DFT results

[r²SCAN] Ba2CuN2 (I4/mmm): rigidity modulus = 26.0 GPa, Young's modulus E = 68.7 GPa, Poisson ratio (ν) = 0.32, crystallographic density D_x = 5.66 g/cm³, modulus of hydrostatic compression = 62.9 GPa, universal anisotropy = 0.71
[r2SCAN+rVV10] Br2ORb4 (I4/mmm): rigidity modulus = 7.3 GPa, Young's modulus E = 19.2 GPa, Poisson ratio (ν) = 0.31, crystallographic density D_x = 3.47 g/cm³, modulus of hydrostatic compression = 17.2 GPa, universal anisotropy = 2.5
[r2SCAN+U] CoO24P6Sn2Ti3 (P1): rigidity modulus = 43.4 GPa, Young's modulus E = 101 GPa, Poisson ratio (ν) = 0.17, crystallographic density D_x = 3.57 g/cm³, modulus of hydrostatic compression = 49.0 GPa, universal anisotropy = 0.30
[r²SCAN] B2S2Se (I4_1md): rigidity modulus = 66.8 GPa, Young's modulus E = 155 GPa, Poisson ratio (ν) = 0.16, crystallographic density D_x = 3.44 g/cm³, modulus of hydrostatic compression = 75.7 GPa, universal anisotropy = 0.32
[r²SCAN] AgAl4Ga5 (C2/m): rigidity modulus = 20.4 GPa, Young's modulus E = 55.4 GPa, Poisson ratio (ν) = 0.35, crystallographic density D_x = 5.15 g/cm³, modulus of hydrostatic compression = 62.2 GPa, universal anisotropy = 0.89
[r²SCAN] FeMnSi2 (P2_1): rigidity modulus = 118 GPa, Young's modulus E = 294 GPa, Poisson ratio (ν) = 0.25, crystallographic density D_x = 6.11 g/cm³, modulus of hydrostatic compression = 193 GPa, universal anisotropy = 0.03
[r²SCAN] Y4IrAl (F-43m): rigidity modulus = 31.4 GPa, Young's modulus E = 81.8 GPa, Poisson ratio (ν) = 0.30, crystallographic density D_x = 6.16 g/cm³, modulus of hydrostatic compression = 69.6 GPa, universal anisotropy = 0.10
[r²SCAN] strontium hydroxide (Pnma): rigidity modulus = 23.7 GPa, Young's modulus E = 60.2 GPa, Poisson ratio (ν) = 0.27, crystallographic density D_x = 3.47 g/cm³, modulus of hydrostatic compression = 43.1 GPa, universal anisotropy = 0.54
[r²SCAN] Au7Rb3 (Cmmm): rigidity modulus = 17.2 GPa, Young's modulus E = 46.8 GPa, Poisson ratio (ν) = 0.36, crystallographic density D_x = 9.86 g/cm³, modulus of hydrostatic compression = 53.4 GPa, universal anisotropy = 1.6
[r²SCAN] Co3MnTi4 (P4/mmm): rigidity modulus = 87.3 GPa, Young's modulus E = 223 GPa, Poisson ratio (ν) = 0.28, crystallographic density D_x = 6.66 g/cm³, modulus of hydrostatic compression = 168 GPa, universal anisotropy = 0.13
[r2SCAN+rVV10] AgAuBaGeSe4 (C2): rigidity modulus = 12.7 GPa, Young's modulus E = 34.0 GPa, Poisson ratio (ν) = 0.34, crystallographic density D_x = 6.39 g/cm³, modulus of hydrostatic compression = 33.5 GPa, universal anisotropy = 1.6
[r2SCAN+rVV10] BiSeTe2Y4 (P2/m): rigidity modulus = 36.2 GPa, Young's modulus E = 92.3 GPa, Poisson ratio (ν) = 0.28, crystallographic density D_x = 6.61 g/cm³, modulus of hydrostatic compression = 68.5 GPa, universal anisotropy = 2.1